We ran MACE-MPA-0 (machine-learned potential) on ZrTiO4 (I41/a) (remark: doubtful: the cell and its end members may not have kept one structure) and found that its energy of mixing from ZrO2 and TiO2 in the P42/nmc structure is -65.55 meV/atom. We ran LDA on Zr3TiO8 (I-42m) (remark: doubtful: it includes the strain energy of another functional's geometry) and found that its energy of mixing from ZrO2 and TiO2 in the P42/nmc structure is -18.86 meV/atom.